compound	symmetry	case	method	remark	result
NbCaO3	R3c	(11-20) surface plane, film 5.6 angstroms in thickness	r²SCAN	-	E_vac − EF 2.64 eV
Sn5CdTe6	C2/m	-	BEEF-vdW	-	calculated energy gap 0.00 eV
GaCuPt2Sr	I-4m2	copper-site palladium, 1 of 5 replaced	BEEF-vdW	-	N(E) within ~0.4 eV of EF 0.427 states/eV per atom
Sn2VTaSe8	P-1	-	r²SCAN+D3(BJ)-ATM	doubtful: the average over energy may be far from the value at the Fermi level itself, and can even change the other way	N(E) within ~0.4 eV of EF 0.364 states/eV per atom
L12-ordered Pt3Cr	-	platinum-site hafnium, 1 of 24 replaced	HISS	doubtful	total spin moment per cell 31.95 Bohr magnetons
SnAg2BeS4	I-42m	(100) surface plane, film 13.1 angstroms in thickness	HISS	-	calculated lowest direct band-gap energy E_dir 2.024 eV
PdBaSi3	I4mm	(100) surface plane, film 6.6 angstroms in thickness	r²SCAN	-	E_vac − EF 3.57 eV
Al5FeSc	P4/mmm	iron-site molybdenum, 1 of 4 replaced	r²SCAN	-	a-axis length 4.172 Å; cell length c 6.645 Å; doped-site bond distance d_avg, averaged over the 8 nearest neighbours 2.534 Å; change in cell volume per atom 2.918 %
GaCsSe2	C2/c	-	HSE06	-	calculated max. energy gap near EF 3.465 eV; calculated HOMO-LUMO gap 3.465 eV
CuGeAsS	R3m	Si substituting for Ge, 1 in 13	HSE06	doubtful: it includes the strain energy of another functional's geometry	substitution energy -0.37 eV
InCuAu	-	(001) slab, thickness ≈ 14 Å, indices referred to the ordered cell, Al substituted for the outermost In	HSE06	doubtful	N(E) within ~0.2 eV of EF 0.272 states/eV per atom
Mn2SeSO8	Amm2	-	r²SCAN	-	net spin moment 0.83 μ_B/atom